Simulation summary

* OH-terminated amorphous Ta₂O₅ (4.7 OH nm⁻²), reaction Ru(tmm)(CO)3 → Ru(tmm)(CO)2* + CO (Ru(tmm)(CO)3 = tricarbonyl(trimethylenemethane)ruthenium) at a full inhibitor layer of ethanol (bound by EtOH + OH* → C2H5O* + H2O; 4.7 per nm²), less one molecule per cell,, 1.27 nm² slab cell, gas phase at 10 Pa: transition-state theory on optB88-vdW//r2SCAN+rVV10 (remark: not checked against measurements; a higher saddle may lie on the way; from a constrained structure, not a true saddle; one patch of a glass that a learned potential made; the constraint may raise the top; the slab has a lower form; with estimated vibrations) log10(net TOF / s⁻¹) at 150 °C, without competing reactions -32.9, log10(net TOF / s⁻¹) at 250 °C, without competing reactions -26.8, log10(net TOF / s⁻¹) at 350 °C, without competing reactions -22.6